Crystal & Space group & Case & Method & Remark & Total energy with respect to the R3m structure [meV atom⁻¹] \\
\hline
rock-salt InN & Fm-3m & - & r2SCAN & - & 163.9 \\
AgBiTe2 & R-3m & started as P-3m1 & HSE06 & doubtful: it includes the strain energy of another functional's geometry & -125.9 \\